Calculated properties

Task: estimate the r2SCAN + SOC result for C12H20Ca2CuN6O22 [P-1].
Answer: orbital moment of Cu with magnetisation in the [0.13 −0.17 1] direction 0.023 μB and orbital moment of Cu with magnetisation in the [−0.89 1 0.11] direction 0.027 μB

Q: What does r²SCAN give for AgPtSbO6 [P-31c, #163]?
A: The abs(m_spin) on Ag (SOC) is 0.43 μB.

Q: What does r2SCAN+rVV10 give for AgPS3 [P42/mnm]?
A: The E_above_hull is 21 meV/atom, the atomization energy per atom is 3.41 eV atom⁻¹ and the calculated density is 3.35 g cm⁻³.

Task: estimate the r2SCAN+rVV10 result for Ba4SnSb4 [P42/nmc].
Answer: Pugh's ratio B/G 2.01, vl 3.25 km s⁻¹, shear sound velocity 1.77 km s⁻¹, average sound velocity 1.98 km s⁻¹, Debye temperature 171 K and κph,min 0.32 W/(m·K)

Q: What does r2SCAN+rVV10 give for FrTiSe2 [C2/c]?
A: The V/N is 35.6 Å³/atom.

Task: estimate the r2SCAN+U result for MgV4O10 [P-1].
Answer: electron mass 19° off the c-axis 1.6 m₀, effective electron mass at 19° to the b* axis 7.5 m₀ and mn* at 5° to the bc-plane normal 21 m₀

Q: What does r2SCAN+rVV10 give for C9H10HoNO9 [P-1, #2]?
A: The number of electrons in occupied 2p states per N atom is 3.7, the N 2p-band center vs. VBM (occupied states) is -6.49 eV, the number of electrons in occupied 1s states per H atom is 0.5, the H 1s-band center vs. VBM (occupied states) is -6.13 eV, the number of electrons in occupied 5d states per Ho atom is 1.2 and the Ho 5d-band center vs. VBM (occupied states) is -4.70 eV.

Task: estimate the r²SCAN result for Y3Zr4 [P6_3/m, #176].
Answer: zz component of the Y electric-field-gradient tensor in its principal axis system 8.14 ×10²¹ V/m² and Y-site field-gradient asymmetry parameter 0.10

Task: estimate the r2SCAN+rVV10 result for C12H24N10O8Zn [P-1].
Answer: shortest O–H bond length 0.98 Å, shortest C–H bond length 1.08 Å, N–N nearest-neighbor distance 1.31 Å, shortest C–N bond length 1.33 Å, C–C nearest-neighbor distance 1.39 Å and shortest Zn–O bond length 2.06 Å

Q: What does HSE06 give for V5Se2S2 [C2/m, #12]?
A: The computed min. direct gap is 1.40 eV.

Q: What does r2SCAN+U+rVV10 give for Sr2MnBr6 [P2_1/c, #14]?
A: The mean atoms-in-molecules (AIM) charge on Sr is 1.61 e, the mean atoms-in-molecules (AIM) charge on Mn is 1.34 e and the mean atoms-in-molecules (AIM) charge on Br is -0.76 e.

Task: estimate the r²SCAN result for Ti2CuZn5 [I4/mmm, #139].
Answer: shear modulus G 59.7 GPa, modulus of elasticity 153 GPa, Poisson's ratio σ 0.28, calculated density 7.10 g cm⁻³, bulk modulus under hydrostatic loading 116 GPa and universal anisotropy 1.7

Q: What does r2SCAN + SOC give for CsK2MnCl5 [I4/mcm, #140]?
A: The MAE/V is -0.0085 MJ/m³ and the magnetocrystalline anisotropy energy is -0.014 meV per magnetic atom.

Task: estimate the r²SCAN result for Dy3CuGeS7 [P6_3, #173].
Answer: number of electrons in occupied 5d states per Dy atom 1.8, number of electrons in occupied 3d states per Cu atom 9.7, Cu 3d-band center vs. VBM (occupied states) -1.80 eV, number of electrons in occupied 4s states per Ge atom 1.2, Ge 4s-band center vs. VBM (occupied states) -10.41 eV and number of electrons in occupied 4p states per Ge atom 2.2

Q: What does HSE06 give for Co2AlO4 [Imma]?
A: The maximum absolute site-projected moment within Co spheres is 2.49 μB.

Task: estimate the r²SCAN result for Mg5Ru [C2/m, #12].
Answer: ratio of absorption cross-section to particle volume for a small sphere suspended in water at wavelengths of 400 to 700 nm 12 μm²/μm³ and ratio of absorption cross-section to particle volume for a small sphere suspended in water at wavelengths of 700 to 1350 nm 5.5 μm²/μm³